{"compound": "zinc and molybdenum co-doped AlN, hexagonal BN-like polymorph with planarity enforced, 6.25% and 2.08% of cation sites respectively", "system": "σ = 0, single SQS configuration, Al44Zn3MoN48", "method": "HSE06 on r2SCAN+rVV10 geometries", "remark": "not checked against measurements", "ΔE vs. wurtzite (B4) [meV per formula unit]": 204.9}
{"compound": "Hf-doped wurtzite Al0.75Sc0.25N with Hf on 18.8% of cation sites and charge-compensating vacancies on 6.25% of cation sites", "system": "no applied stress, one SQS realization with cell contents Al24Sc12Hf9N48, uniformly poled (one domain)", "method": "r²SCAN", "remark": "not checked against measurements", "stiffness tensor element c11 [GPa]": 275, "stiffness tensor element c12 [GPa]": 166, "stiffness tensor element c13 [GPa]": 131, "stiffness tensor element c33 [GPa]": 164, "stiffness tensor element c44 [GPa]": 119}
{"compound": "bare (001) surface of C54-TiSi2", "system": "C atom (in C2H6N; bonded to 3 H and N; one of 2 alike) of reacted Ta(NMe2)5 (split into C8H24N4Ta (on Si and Ti) and C2H6N (on Ti)), coverage 0.64 × 10¹⁴ cm⁻²", "method": "r2SCAN+rVV10", "remark": "the thin slab distorts; the surface is metastable, as it has a lower form; other products may be lower", "length of the shortest carbon–hydrogen bond [Å]": 1.09, "longest C–H bond length [Å]": 1.10, "bond distance R(C–N) [Å]": 1.45, "z coordinate relative to the highest non-hydrogen atom of the slab without adsorbate [Å]": 2.8}
{"compound": "reaction MoF3Cl2(g) → MoF3Cl(g) + Cl(g)", "method": "ωB97M-V//ωB97X-D3(BJ)", "remark": "not checked against measurements", "bond dissociation energy at 0 K [eV]": 2.33}
{"compound": "pair of neutral W and Au atoms in vacuum", "system": "putative electronic ground state", "method": "scalar-relativistic r2SCAN", "energy gap between the two lowest electronic configurations found at 1.8 Å [eV]": 0.66, "energy gap between the two lowest electronic configurations found at 2 Å [eV]": 0.91, "energy gap between the two lowest electronic configurations found at 2.2 Å [eV]": 0.84, "energy gap between the two lowest electronic configurations found at 2.4 Å [eV]": 0.80}
{"compound": "CH3NCHC(CH2)O adsorbed on Ni/Si-terminated NiSi(010) (axes b < a < c)", "method": "r2SCAN+rVV10//rev-vdW-DF2", "remark": "the same calculation in rev-vdW-DF2 missed its lab check", "E_form using CH4, H2O, NH3 and H2 gases as references [eV]": 2.92}
{"compound": "free-standing HfO2 slab (parent phase: polar orthorhombic Pca21, orientation: (001), cation layers: 6)", "system": "polar axis c, with 2 × (O added as a peroxide) on each face per 26 Å² cell, faces named by its polarization as cut", "method": "r2SCAN+rVV10", "remark": "not checked against measurements; the film left that phase as it relaxed, and what it became depends on the search", "Δd_1,2/d_bulk (cation layers counted from the positive-polarization face) [%]": 4.2, "Δd_2,3/d_bulk (cation layers counted from the positive-polarization face) [%]": 4.1, "Δd_3,4/d_bulk (cation layers counted from the positive-polarization face) [%]": 3.9, "Δd_4,5/d_bulk (cation layers counted from the positive-polarization face) [%]": 4.1, "Δd_5,6/d_bulk (cation layers counted from the positive-polarization face) [%]": 4.2}
{"compound": "one Rh atom on free-standing monolayer 1T-ZrS2 with two S vacancies, one in each face and as close as they can be", "method": "r2SCAN+rVV10", "remark": "this method missed its lab check; the empty opening is metastable", "Eb at the lowest-energy site, relative to the free atom (positive = bound) [eV]": 6.08, "relative energy of the permeation transition state (reference: isolated atom) [eV]": -4.84, "most favourable site energy per Rh atom relative to bulk Rh [eV]": -0.29, "saddle-point energy for Rh permeation through the sheet, relative to bulk Rh [eV]": 0.95, "ΔE at the most stable site, relative to an adatom on the defect-free sheet [eV]": -1.55, "transition-state energy for passing through the sheet, relative to an adatom on the pristine sheet [eV]": -0.31}
{"compound": "amorphous SiO2 with 4.1 OH groups per square nanometer", "system": "reaction OH* + EtSH → SEt* + H2O (surface group's replacement), surface supercell of 1.45 nm²", "method": "ωB97M-V//r2SCAN+rVV10", "remark": "not checked against measurements; one patch of a glass that a learned potential made", "energy barrier measured from the adsorbed state [eV]": 2.06, "transition-state energy relative to the separated reactants [eV]": 1.32, "backward barrier from the adsorbed products [eV]": 1.05}
{"compound": "an O vacancy near the interface of amorphous HfO2 on amorphous InGaZnO4", "system": "2.0 Å into the amorphous InGaZnO4 from interface 2, total charge +2, reaction: H in the O vacancy + H on a nearby anion → the vacancy + H2", "method": "r²SCAN", "remark": "one path at one site in one model; an end point may not be fully relaxed; the path dips below its start; not checked against measurements", "reaction energy (negative = exothermic) [eV]": 0.54}
{"compound": "sinoite (disilicon dinitride oxide)", "system": "substitutional Mo on the Si site", "method": "DD-RSH-CAM", "dNN(Mo–O) at q = +2 [Å]": 1.77, "off-center distance of the Mo dopant, charge state +2 [Å]": 0.05, "dNN(Mo–O) at q = +1 [Å]": 1.80, "off-center distance of the Mo dopant, charge state +1 [Å]": 0.11, "dNN(Mo–O) at q = 0 [Å]": 1.83, "off-center distance of the Mo dopant, charge state 0 [Å]": 0.22}
{"compound": "bare (110)-oriented molybdenum surface", "system": "O atom (in C5H13O2Si; bonded to C and Si, and to 2 Mo of the surface) of reacted Si(nPr)(OMe)3 (split into C5H13O2Si (on Mo) and CH3O (on Mo)), coverage 0.65 × 10¹⁴ cm⁻²", "method": "r2SCAN ΔSCF on r2SCAN+rVV10 geometries", "remark": "not checked against measurements; other products may be lower", "core-level O 1s binding-energy shift (relative to O bonded to C and Si in gaseous Si(nPr)(OMe)3, after adding the adsorbate-free surface's work function) [eV]": -0.27, "initial-state part of the O 1s shift (relative to O bonded to C and Si in gaseous Si(nPr)(OMe)3, after adding the adsorbate-free surface's work function) [eV]": 2.85, "final-state (screening) part of the O 1s shift (relative to O bonded to C and Si in gaseous Si(nPr)(OMe)3, after adding the adsorbate-free surface's work function) [eV]": -3.12}
{"compound": "amorphous multicomponent oxide with In, Ga and Zn cations in a mole ratio of 3:1:1", "system": "O atom (bonded to 2 In, 1 Ga and 1 Zn; 3.46 Å from the defect) at an O vacancy (charge 0; the missing O was bonded to 2 In and 2 Zn; nearest metals In at 1.7 Å, Zn at 2.1 Å, In at 2.2 Å, Zn at 2.6 Å and Ga at 3.2 Å)", "method": "HSE06 on r2SCAN geometries", "remark": "such values missed their lab check; a learned potential made the glass", "¹⁷O QCC (C_Q) [MHz]": -2.52}
{"compound": "diamond cubic silicon", "system": "substitutional Cd, +1 charge state, S = 3/2, nearly tetrahedral (Td) symmetry", "method": "HSE", "integrated spin density summed over all Cd sites [electrons]": 0.37, "integrated spin density summed over all Si sites [electrons]": 2.63}
{"compound": "amorphous multicomponent oxide with In, Ga and Zn cations in a mole ratio of 2:1:3", "system": "Ga atom (bonded to 5 O at 1.88 to 2.07 Å), quenched, defect-free, sample ID 2", "method": "r²SCAN", "remark": "such values missed their lab check; a learned potential made the glass", "C_Q (e²qQ/h) of ⁷¹Ga [MHz]": 7.4, "quadrupolar asymmetry parameter ηQ": 0.44}
{"compound": "indium gallium oxide (amorphous, 1 In per 2 Ga)", "system": "Ga atom (neighbours O at 1.84, 1.94, 1.95 and 1.97 Å; nearest metal Ga at 2.68 Å; 1.86 Å from the defect) at an O vacancy (charge +1; the missing O was bonded to 3 Ga; nearest metals Ga at 1.6 Å, Ga at 1.9 Å, Ga at 2.2 Å, In at 3.2 Å and Ga at 3.7 Å)", "method": "LAK on r2SCAN geometries", "remark": "not checked against measurements; a learned potential made the glass; the isotropic part lacks core polarization; this form is never the stable one in HSE06", "isotropic ⁶⁹Ga hyperfine interaction A_iso [MHz]": 687, "⁶⁹Ga hyperfine tensor eigenvalue closest to zero [MHz]": 646, "intermediate-magnitude principal component of the gallium-69 hyperfine interaction [MHz]": 647, "⁶⁹Ga hyperfine coupling Azz (largest-magnitude principal value) [MHz]": 768}
{"compound": "surface-fluorinated α-Al2O3(0001), 15.3 F nm⁻²", "system": "reaction Al(acnac)* + F* + Hacnac(g) → Al(acnac)2* + HF(g) (acnac = 4-iminopent-2-en-2-olate) at a top Al atom (originally bonded to 3 O and 3 F), cell area 1.37 nm²", "method": "ωB97M-V//r2SCAN+rVV10", "remark": "not checked against measurements; a state may be metastable; crowded by its periodic images", "energy of reaction for ligand uptake [eV]": -0.09}
{"compound": "W (110), bare", "system": "reaction HfCp(OMe)3 → C8H13HfO3* + H* (by C-H scission; HfCp(OMe)3 = (cyclopentadienyl)trimethoxohafnium) at a full inhibitor layer of (dimethylamino)trimethylsilane (bound by SiMe3(NMe2) → SiC5H14N* + ½ H2; 2.0 per nm²), less one molecule per cell,, surface cell area 1.48 nm², p = 10 Pa", "method": "transition-state theory on rev-vdW-DF2//r2SCAN+rVV10", "remark": "not checked against measurements; with estimated vibrations", "kB T² d ln k/dT for the reaction from the adsorbed state at 250 °C [eV]": 0.75, "base-10 logarithm of the unimolecular rate constant from the adsorbed state in s⁻¹ at 250 °C": 5.9, "log10 of the reactive sticking coefficient at 250 °C": 0.0}
{"compound": "amorphous WO3 with 4.1 OH per nm² (a model of tungsten's native oxide)", "system": "reaction O-H* + Hf(OiPr)4 → O-Hf(OiPr)3* + iPrOH (Hf(OiPr)4 = tetraisopropoxohafnium), 1.46 nm² cell", "method": "optB88-vdW//r2SCAN+rVV10", "remark": "not checked against measurements; one patch of a glass that a learned potential made; other bonds change too", "ΔE, separated reactants → adsorbed products [eV]": -2.98, "reaction energy between isolated reactants and isolated products [eV]": -1.67, "by-product desorption energy [eV]": 1.31}
{"compound": "post-reactive complex for MoOCl3 + AlH(CH3)2 → MoH(O)Cl2 + Al(CH3)2Cl (ligand exchange, gas phase)", "system": "spin doublet", "method": "ωB97X-D3(BJ)", "aluminum–chlorine distance for the bond that the reaction forms [Å]": 2.29, "Mayer bond order of the new Al–Cl bond made by the reaction": 0.59}
{"compound": "Al(hfac)Cl2 adsorbed on Al-terminated θ-CuAl2(001)", "system": "hfac: hexafluoroacetylacetonate", "method": "r2SCAN+rVV10//rev-vdW-DF2", "remark": "the same calculation in rev-vdW-DF2 missed its lab check on binding energies", "free energy of adsorption with harmonic vibrational contributions at 200 °C and 10 Pa [eV]": -1.25, "free energy of adsorption with harmonic vibrational contributions at 300 °C and 10 Pa [eV]": -0.94, "free energy of adsorption with harmonic vibrational contributions at 400 °C and 10 Pa [eV]": -0.64}
{"compound": "zinc-blende SiGe", "space_group": "F-43m", "system": "interstitial C, an ordered alloy, charge 0, C2v symmetry, local vibrational mode: the 2nd highest of 3, mainly a stretch of Ge-C", "method": "r²SCAN", "kinetic energy distribution (KED) fraction for the C atom in the defect": 0.88, "kinetic energy fraction of the mode localized on a Ge neighbor at 1.84 Å from the defect C": 0.09, "angle of the mode eigenvector to a ⟨100⟩ axis at the defect's carbon atom [degrees]": 0}
{"compound": "a-Si3N4 with 4.3 NH2/nm² and 4.3 NH/nm²", "system": "reaction [C3H4F3S]* + MoO2Cl2 → Cl* + [C3H4F3S]MoO2Cl at a full inhibitor layer of CF3C2H4SH (bound by CF3C2H4SH + NH2* → C3H4SF3* + NH3; 3.4 per nm²), surface cell area 1.16 nm², p = 10 Pa", "method": "transition-state theory on optB88-vdW//r2SCAN+rVV10", "remark": "not checked against measurements; from a constrained structure, not a true saddle; its edge-sharing tetrahedra may be unusually reactive; one patch of a glass that a learned potential made; the slab has a lower form; the true top may be higher; with estimated vibrations", "log10 of the net rate per site in s⁻¹ at 250 °C, ignoring competing reactions": 1.2, "log10 of the net rate per site in s⁻¹ at 400 °C, ignoring competing reactions": 1.0, "log10 of the net rate per site in s⁻¹ at 550 °C, ignoring competing reactions": 0.8}
{"compound": "the gas-phase dissociative ionization e⁻ + VBr3 → VBr2 + Br⁺ + 2 e⁻", "method": "B2GP-PLYP-D3(BJ)//ωB97X-D3(BJ)", "remark": "not checked against measurements; an electronic state is unsure", "reaction threshold energy from thermochemistry at 0 K [eV]": 14.45}
{"compound": "Cu substitutional at the W site of freestanding single-layer 2H-WS2", "method": "HSE", "remark": "the spin is unsure; may be a broken-symmetry spin state; such sites, shapes and spins missed their lab check", "μ_spin, net, at charge -2 [μB]": 1}
{"compound": "zinc blende AlN with Mg on 4.17% of the cation sites and O on 4.17% of the anion sites", "system": "stress-free, one quasi-random Al46Mg2N46O2 cell", "method": "GGA-PBEsol", "remark": "not checked against measurements", "ΔE vs. wurtzite (B4) [meV per formula unit]": 46.8}
{"compound": "gas-phase dissociative ionization e⁻ + BHMeCl → BHMe + Cl⁺ + 2 e⁻", "method": "r2SCAN-D4//ωB97X-D3(BJ)", "remark": "not checked against measurements", "reaction threshold energy from thermochemistry at 0 K [eV]": 18.27}
{"compound": "OH-terminated wz-CoO(0001), 5.7 bridge-bonded OH per nm², a model for cobalt's native oxide", "system": "reaction MoCl5 → MoCl4* + Cl* at a full inhibitor layer of butanethiol (bound by BuSH + OH* → C4H9S* + H2O; 5.7 per nm²), supercell area of 1.40 nm²", "method": "rev-vdW-DF2//r2SCAN+rVV10", "remark": "not checked against measurements; a surface atom is drawn up, over an unknown barrier; other bonds change too; this method nearly closes the oxide's gap", "ΔE, separated reactants → adsorbed products [eV]": -0.44}
{"compound": "gaseous CdCl", "method": "PBE0-D3(BJ)", "d(Cd-Cl), centre to ligand [Å]": 2.355, "IAO charge on the central Cd [e]": 0.75, "atoms-in-molecules (AIM) charge of the central Cd atom [e]": 0.58}
{"compound": "zinc-blende silicon carbide", "system": "substitutional Mg on the C site, q = +4, Mg displaced from the lattice site on relaxation, similar to a vacancy–interstitial complex, without phonon–carrier scattering", "method": "PBEsol (partly with r2SCAN force constants) + T-matrix and Boltzmann transport", "remark": "the same calculation in r2SCAN missed its lab check on dopants that give free carriers; the defect's scattering is probably a little low; may not be converged in the phonon mesh; from a small supercell, whose images affect the defect strongly", "κ_lat(300 K) at a defect concentration of 1×10¹⁷ cm⁻³ [W/(m·K)]": 478, "kL (300 K, defect conc. 1e18 cm⁻³) [W/(m·K)]": 448, "phonon thermal conductivity at 300 K and a defect density of 1 × 10¹⁹ cm⁻³ [W/(m·K)]": 337, "lattice thermal conductivity at 300 K for a defect concentration of 1 × 10²⁰ cm⁻³ [W/(m·K)]": 164}
{"compound": "the reaction Ru(tmm)(CO)3* → Ru(CO)3* + tmm* on Ru(0001)", "system": "tmm: trimethylenemethane", "method": "RPBE//rev-vdW-DF2", "remark": "DFT didn't follow the whole path", "forward barrier Ea,fwd, referenced to the adsorbed reactant [eV]": 0.68, "transition-state energy relative to the gas-phase reactant [eV]": -0.39}
{"compound": "indium zinc oxide (amorphous, 5 In per 1 Zn)", "system": "O vacancy (charge +1; the missing O was bonded to 3 In; nearest metals In at 2.1 Å, In at 2.5 Å, In at 2.6 Å, In at 3.1 Å and In at 3.3 Å)", "method": "HSE06 on r2SCAN geometries", "remark": "not checked against measurements; a learned potential made the glass; it may ionize in a larger cell; this form is never the stable one in HSE06", "overall ESR hyperfine broadening from In, Ga and H nuclei (standard deviation σ) [mT]": 391.9, "standard deviation σ of the entire In, Ga and H hyperfine pattern in ESR after removing the nucleus with the largest contribution [mT]": 43.7, "unpaired-spin participation ratio relative to the cell size (about 170 atoms)": 0.045}